First-principles data

formula & symmetry & system & method & remark & result \\
\hline
splitting of a free, rearranged InOI⁺ ion into neutral InO and a singly charged iodine cation & - & - & ωB97M-V//ωB97X-D3(BJ) & not checked against measurements & fragmentation energy at 0 K 4.58 eV \\
polar o-HfO$_{2}$ co-doped on the cation sublattice with Al (6.25%) and Nb (6.25%) & - & (001) film at -2% biaxial strain, one quasi-random Hf28Al2Nb2O64 cell, single domain, axis 1 the long one and 3 along the polarization as counted from fluorite & r²SCAN+rVV10 & - & clamped-ion piezoelectric constant e33 0.62 C m⁻²; e33^int -1.41 C m⁻²; clamped-ion elastic stiffness constant c33 470 GPa \\
elemental ruthenium & Fm-3m, No. 225 & In substituting for Ru at the (111) coherent twin boundary & r2SCAN & not checked against measurements; the reference site may not be converged & ΔE$_{seg}$ (site adjacent to the fault plane, nearest position, negative = segregation favored) 0.412 eV; ΔE$_{seg}$ (most favorable site near the fault, negative = segregation favored) -0.073 eV \\
ferroelectric orthorhombic hafnium(IV) oxide & - & gold atom occupying a hafnium lattice site (AuHf), with the pure elements as reservoirs & r²SCAN with HSE06 band edges & not checked against measurements & midgap formation energy 11.38 eV; q minimizing the formation energy E$_{f}$(q) at E$_{F}$ = E$_{g}$/2 above the VBM -2 e \\
gas-phase reaction Mg(iPr-fmd)2 → Mg(iPr-fmd) + iPr-fmd & - & iPr-fmd: N,N'-diisopropylformamidinato & PBE0-D3(BJ) & - & length of the Mg-N bond to the dissociating ligand before dissociation 2.057 Å; Σ(Wiberg-Mayer bond orders) to the leaving ligand 0.37; net Bader charge on the leaving group in the reactant -0.86 e; D$_{e}$ (frozen fragment geometries) 446 kJ mol⁻¹ \\
O abstraction from adsorbed cyclo[CH(O)CHCHCHCH] by the Ir(111) surface to form Cp(ads) and O(ads) & - & - & rev-vdW-DF2 & this method missed its lab check & intrinsic activation energy of the surface step, from the adsorbed reactant 1.03 eV \\
amorphous InGaZnO$_{4}$ (a-InGaZnO$_{4}$) & - & O atom (bonded to 1 In and 2 Ga; 3.47 Å from the defect) at interstitial H (charge -1; as H on metal; nearest metals Ga at 1.8 Å, In at 2.0 Å, Zn at 2.3 Å, Ga at 2.9 Å and In at 3.2 Å) & HSE06 on r²SCAN geometries & such values missed their lab check; a learned potential made the glass; usually not the lowest form at this charge; includes a lasting rearrangement of the glass & NQCC C_Q for ¹⁷O 5.90 MHz \\
gas-phase reaction La(OiPr)3 + NH3 → La(NH2)(OiPr)2 + iPrOH & - & - & PBE0-D3(BJ) & - & size of the imaginary frequency along the reaction coordinate at the transition state 288 1/cm; d$_{TS}$(N-H), breaking bond 1.497 Å; d$_{TS}$(La-O), breaking bond 2.493 Å; R$_{TS}$(O-H) for bond formation 1.091 Å; R$_{TS}$(La-N) for bond formation 2.469 Å \\
Si vacancy near the SiO$_{2}$-covered polar faces of 4H-SiC & - & 6.4 Å into the 4H-SiC from interface 2, the C face, (000-1), of 4H-SiC against SiO2, at a site bonded to 4 C & HSE06 & one site in one model; this method missed its lab check & optical charge-transition level from charge -1 to -2, relative to the 4H-SiC VBM 2.72 eV; ionic relaxation energy in charge state -2 after a vertical transition from charge state -1 0.32 eV; optical charge-transition level from charge -2 to -1, relative to the 4H-SiC VBM 2.06 eV; ionic relaxation energy in charge state -1 after a vertical transition from charge state -2 0.34 eV; configuration coordinate displacement ΔQ for the -1/-2 transition 0.8 amu^½ Å \\
monoclinic HfO$_{2}$, space group P21/c, with Ti substituted on 6.25% of the cation sublattice & - & clamped to the polar phase's (001) plane at -3% biaxial strain, in its own lowest orientation, one quasi-random Hf30Ti2O64 cell & HSE06 on r²SCAN+rVV10 geometries & not checked against measurements & HOMO offset relative to the polar Pca2_1 film, with levels aligned at the anions -0.10 eV; conduction band minimum relative to that of the polar Pca21 film (aligned at the anions) -0.01 eV \\
reaction SiOCH(CH2N(CH3)2)(CH3)* → dmap* + Si* on Ni-terminated δ-Ni2Si(100) (axes b < a < c) & - & dmap: 1-dimethylamino-2-propoxide & RPBE//rev-vdW-DF2 & not checked against measurements; the surface itself rearranges & reaction energy relative to isolated adsorbed species, without coadsorbate interactions 0.35 eV \\
SiICH3* → SiCH3* + I* step on the Si-terminated PtSi(011) slab (axes b < a < c) & - & - & rev-vdW-DF2 & this method missed its lab check & intrinsic activation energy of the surface step, from the adsorbed reactant 0.12 eV \\
a-TiO$_{2}$ (4.1 OH/nm²) & - & reaction O-H* + Hf(NMe2)4 → O-Hf(NMe2)3* + HNMe2 (Hf(NMe2)4 = tetrakis(dimethylamido)hafnium) at a full inhibitor layer of butylphosphonic acid (bound by BuPO3H2 + OH* → PC4H10O3* + H2O; 3.4 per nm²), less one molecule per cell,, 1.46 nm² cell, gas at 10 Pa & transition-state theory on optB88-vdW//r²SCAN+rVV10 & not checked against measurements; an unconfirmed saddle; one patch of a glass that a learned potential made; the reference layer relaxed to a lower form; with estimated vibrations & base-10 logarithm of the unimolecular rate constant from the adsorbed state in s⁻¹ at 250 °C 3.2 \\
amorphous oxide with a metal composition of In:Ga:Zn = 3:1:2 & - & O atom (bonded to 2 In and 1 Zn; 3.02 Å from the defect) at an O vacancy holding two H (charge 0; as two H on metals; the missing O was bonded to 2 In and 1 Ga; nearest metals Ga at 1.8 Å, In at 2.1 Å, In at 2.4 Å, Ga at 3.4 Å and Zn at 3.5 Å) & r2SCAN & such values missed their lab check; a learned potential made the glass & NQCC C_Q for ¹⁷O 5.26 MHz; asymmetry η$_{Q}$ of the quadrupole coupling tensor 0.33 \\
isolated H⁰–Hg⁰ atom pair & - & lowest electronic state found, relative to the separate atoms & scalar-relativistic ωB97M-V & not checked against measurements & interaction energy at a separation of 0.3 Å 538.3 eV; interaction energy at a separation of 0.35 Å 372.6 eV; interaction energy at a separation of 0.4 Å 264.4 eV; interaction energy at a separation of 0.45 Å 190.9 eV; interaction energy at a separation of 0.5 Å 139.8 eV; interaction energy at a separation of 0.6 Å 77.89 eV \\
fluorine-doped silicate glass (SiOF) with 7 at% F (Si$_{36}$F$_{8}$O$_{68}$ supercell) & - & reaction Si-O + NH3 → Si-NH2 + H-O of one molecule with one Si-O bond, at one 1.63 Å bond picked for a low transition state and for a low product, with the attacked Si bonded to 4 O, and the leaving O to 2 Si at an angle of 123° to the bond, in the product & r²SCAN+rVV10 & the glass is a bond-switching model & QTAIM charge of the attacked Si center 3.23 e; atoms-in-molecules (AIM) net charge of the leaving oxygen -1.50 e; atoms-in-molecules (AIM) net charge of the molecule's nitrogen -1.62 e; net Bader charge on the transferring H 0.65 e \\
transition-state structure for N diffusing into the Cu(111) slab & - & 2.0 N atoms/nm², between its most stable site on the surface and that up to 2.15 Å deep & rev-vdW-DF2 & - & h_N above the clean-surface top atomic plane 0.10 Å; d$_{min}$(N–Cu) 1.77 Å; Bader charge of the nitrogen atom -0.98 e \\
gaseous ZrCl3(dmp) & - & name: trichloro(3-dimethylaminopropyl)zirconium & ωB97X-D3(BJ) & - & ZPE correction 4.719 eV \\
4H-SiC & P63mc & interstitial Fe, 4H polytype, charge -1, spin 1/2, about C1 symmetry, nucleus: Si with 4 C at 1.88 to 2.03 Å and 1 Fe at 2.19 Å, 2.19 Å from the atom with the most spin & r²SCAN on HSE06 geometries & - & site spin magnetisation (Voronoi-cell integration) 0.007 electrons \\
the reaction Ni(CH2CHCH2)Cp(g) + 2 SiH4(g) → NiSi2(s) + 8/5 CpH(g) + 21/5 H2(g) & - & - & optB88-vdW//rev-vdW-DF2 & this method missed its lab check, putting depositions too far uphill & reaction energy (electronic) -1.36 eV; Gibbs reaction energy at 200 °C, all gases at 1 bar each -2.98 eV; Gibbs reaction energy at 300 °C, all gases at 1 bar each -3.27 eV; Gibbs reaction energy at 400 °C, all gases at 1 bar each -3.58 eV \\
amorphous Si3N4 with 4.3 NH2 and 4.3 NH per nm² & - & reaction N-H* + HfCl4 → N-HfCl3* + HCl, 1.16 nm² cell & r²SCAN+rVV10 & not checked against measurements; its edge-sharing tetrahedra may be unusually reactive; one patch of a glass that a learned potential made; the slab has a lower form & ΔE$_{rxn}$ (separated reactants → adsorbed products) -1.29 eV; ΔE$_{r}$ for non-interacting reactants going to non-interacting products -0.81 eV; by-product desorption energy 0.48 eV \\
gas-phase EI fragmentation pathway BeF$_{2}$ + e⁻ → BeF + F⁺ + 2e⁻ & - & - & ωB97M-V//ωB97X-D3(BJ) & not checked against measurements & minimum energy thermochemically required for the reaction at 0 K 24.63 eV \\
gaseous Zr(OH) & - & - & ωB97M-V//PBE0-D3(BJ) & - & multiplicity of the most stable spin state 2 \\
regular Si-O bond near the interface of HfO2/SiO2 on Si(001) & - & 1.7 Å into the amorphous SiO2 from interface 1, the upper (001) face of Si against SiO2, total charge 0, reaction: among the atoms of Si-O + H2, a step that breaks Hf-H and H-H and forms O-H and Si-H & HSE06 & one path at one site in one model; a more direct path may be much lower; not checked against measurements & activation barrier in the forward direction 2.93 eV; barrier height for the reverse reaction 0.98 eV \\